Simulation summary

formula  symmetry  system  theory  remark  result
GdPtIn2  Cmcm  -  r2SCAN  the magnetic order is undecided  net magnetization 1.82 Bohr magnetons per atom
HgZn2Te3  Cmc2_1  -  r2SCAN+rVV10  -  theoretical density 6.55 g/cc; decomposition energy (negative if stable) 7 meV/atom; cohesive energy per atom 2.32 eV per atom
CsAuI2Br  I4/mmm  -  r2SCAN+rVV10  -  net magnetization 0.00 Bohr magnetons per atom
Bi12GeO20  I23  -  the study of doping limits (r2SCAN, against HSE06's band edges)  -  n-type pinning energy below the CBM 0.62 eV; p-type Fermi level limit above Ev 1.22 eV
Sr3CuZr4(AsO4)8  P1  (101) surface  PBEsol  may be polar  γ_surf 0.52 J m-2
FeIn(BO3)2  R-3  gap: HSE06, wavelength: 589, thickness: 500  r2SCAN+U with independent particles and HSE06's gap  -  α(589 nm) 0.00 per μm; photovoltaic efficiency limit for an absorber thickness of 500 nm 0.3 %; ion-clamped dielectric constant within the independent-particle approximation (IPA) 3.63; V-number 25.4
Cu2HgGeTe3S  Cm  -  HSE06  -  net magnetization 0.00 Bohr magnetons per atom
MgPd3  I4/mmm  -  r2SCAN  -  formation energy per atom -0.46 eV per atom